Calculated properties

## pristine ruthenium (0001) substrate, O atom (in C3NiO3; bonded to C; O-C 1.14 Å) of the adsorbed product of the step Ni(CO)4 → Ni(CO)3* + CO*, adsorption density 0.99 nm⁻²
PBEsol ΔSCF on r2SCAN+rVV10 geometries results
remark: not checked against measurements; the product may have lower forms
ΔE_B(O 1s) relative to C-bonded O in Ni(CO)4 gas with the surface's pre-adsorption work function added: -2.76 eV

## Ir(111), with a quarter layer of O in fcc hollows (2×2), O atom (in C6H15O3Si; bonded to C and Si; one of 2 alike) of reacted Si(OEt)4 (split into C6H15O3Si (on Ir and O) and C2H5O (on Ir)), coverage 0.98 per nm²
RPBE ΔSCF on r2SCAN+rVV10 geometries results
remark: not checked against measurements; other products may be lower
core-level O 1s binding-energy shift (relative to O bonded to C and Si in gaseous Si(OEt)4, after adding the adsorbate-free surface's work function): -0.64 eV

## amorphous SiO2 with an orthorhombic Hf0.5Zr0.5O2(100) overlayer, O atom (bonded to 2 Hf at 2.13 to 2.22 Å and 2 Zr at 2.20 to 2.26 Å; 4.9 Å from the defect's centre; 2.4 Å into the orthorhombic Hf0.5Zr0.5O2 from the interface) at an O vacancy (charge 0; 2.1 Å into the amorphous SiO2 from the interface) in a stack
PBEsol ΔSCF on HSE06 geometries results
remark: atoms' shifts narrowly missed their lab check; one small model of the interface; the alloy is an ordered stand-in
core-level O 1s binding-energy shift (relative to the mean line inside the orthorhombic Hf0.5Zr0.5O2 without the defect): 0.25 eV
initial-state part of the O 1s shift (relative to the mean line inside the orthorhombic Hf0.5Zr0.5O2 without the defect): 0.19 eV
final-state contribution to the O 1s core-level shift relative to the average line inside defect-free orthorhombic Hf0.5Zr0.5O2: 0.06 eV

## amorphous ZrO2 on amorphous Al2O3, O atom (bonded to 4 Al at 1.80 to 2.04 Å; 4.4 Å from the defect's centre; 4.1 Å into the amorphous Al2O3 from the interface) at an O vacancy (charge +2; 3.1 Å into the amorphous Al2O3 from the interface) in a stack
r2SCAN ΔSCF on HSE06 geometries results
remark: atoms' shifts narrowly missed their lab check; one small model of the interface; includes a wider rearrangement of the stack; atoms move off their sites; the defect has rebonded away from its first site; includes this model's interface dipole; not converged with the cell's size
ΔBE(O 1s) vs. the interior mean of defect-free amorphous ZrO2: 2.23 eV

## bare CoSi2(111), ending in a Si-Co-Si trilayer, O atom (bonded to H and C, and to Si of the surface) of intact adsorbed iPrOH, coverage 0.91 per nm²
RPBE ΔSCF on r2SCAN+rVV10 geometries results
remark: not checked against measurements
core-level O 1s binding-energy shift (relative to O bonded to H and C in gaseous iPrOH, after adding the adsorbate-free surface's work function): 0.58 eV

## HfO2 on SiO2 (both amorphous), O atom (bonded to 1 Si at 1.61 Å and 1 Hf at 1.94 Å with an angle of 135°; 2.8 Å from the defect's centre; 0.4 Å into the amorphous SiO2 from the interface) at an O vacancy (charge 0; 0.3 Å into the amorphous HfO2 from the interface) in a stack
HSE06 ΔSCF results
remark: atoms' shifts narrowly missed their lab check; one small model of the interface; includes this model's interface dipole
ΔBE(O 1s) vs. the interior mean of defect-free amorphous HfO2: 0.05 eV

## TiN(001)/m-HfO2(010)/TiN(001) stack with 3.7 extra O atoms per nm², O atom (bonded to 1 Ti at 1.95 Å and 2 Hf at 2.12 to 2.21 Å; 3.1 Å from the defect's centre; 2.1 Å into the monoclinic HfO2(010) from the electrode's outer plane) at C on N's site (in the electrode's outer plane) in a stack
PBEsol ΔSCF on r2SCAN geometries results
remark: atoms' shifts narrowly missed their lab check; one small model of the interface; the shift's zero is unsure by a few tenths of an eV
O 1s core-level shift relative to the mean binding energy 3 to 5.5 Å from the metal in defect-free monoclinic HfO2(010): -0.56 eV
O 1s initial-state BE shift relative to the average for atoms between 3 and 5.5 Å from the metal in pristine monoclinic HfO2(010): 0.00 eV
total minus initial-state O 1s binding-energy shift, both referenced to the average 3–5.5 Å from the metal in monoclinic HfO2(010) without the defect: -0.56 eV

## La2O3 on HfO2 (both amorphous), O atom (bonded to 3 Hf at 2.17 to 2.24 Å and 1 La at 2.50 Å; 0.8 Å into the amorphous HfO2 from the interface) in a stack
r2SCAN ΔSCF on HSE06 geometries results
remark: atoms' shifts narrowly missed their lab check; one small model of the interface; includes this model's interface dipole
O 1s binding energy shift relative to the average inside the amorphous La2O3: 1.27 eV